Calculations on YGaO3 (R-3c, No. 167) (constrained to the LaGaO3 lattice) with HISS yield a calculated bandgap of 6.3 eV.
With LDA, we obtain for Rh3Al (P4/mbm, No. 127) (constrained to the Pd3Al lattice) an average DOS within approximately ±0.4 eV of the Fermi level of 0.989 states/eV per atom.
Calculations on ordered Sn0.5Ge0.5 (P-3m1, No. 164) with r²SCAN (remark: without LO-TO splitting) yield a maximum zone-center phonon frequency (no LO-TO splitting) of 237 cm⁻¹.
With HISS, we obtain for Y3Ru2In (P4/mmm, No. 123) an average DOS within approximately ±0.4 eV of the Fermi level of 0.379 states/eV per atom.
With HSE06, we obtain for Ca2CoO3 (P-3m1, No. 164) (remark: doubtful) a calculated bandgap of 4.1 eV.
Calculations on KNa4CuO2Se (P4/mmm, No. 123) with N12 yield a V/N of 21 Å^3/atom.
With HSE06, we obtain for Li2Nb2Se3O (P3m1, No. 156) a softest optical mode frequency at q = 0 (negative if unstable) of -83.89 cm⁻¹.
Calculations on Ta2Se3 (P2_1/m, No. 11) (+1.2% isotropic strain within the (100) plane) with PBEsol yield an average DOS within approximately ±0.2 eV of the Fermi level of 0.410 states/eV per atom, a strain energy Es of 3.199 meV atom⁻¹ and a mean in-plane stress σ∥ (positive = tensile) of 2.134 GPa.